crystal, case, theory, remark, net Ir growth per cycle (400 °C) [atoms/nm²]
thermal Ir ALD on Ir(100) with (EtCp)Ir(COD) as the precursor and NH3 as the co-reactant, "doses: 10 Pa for 2 s then 100 Pa for 10 s, with 5 s purges, cod: 1,5-cyclooctadiene", a mean-field microkinetic model on r²SCAN+rVV10//rev-vdW-DF2 (worse than guessing on published processes), "this model missed its lab check; the model has no sink for the precursor's carbon, so any that stays limits growth; self-limited growth", 0.23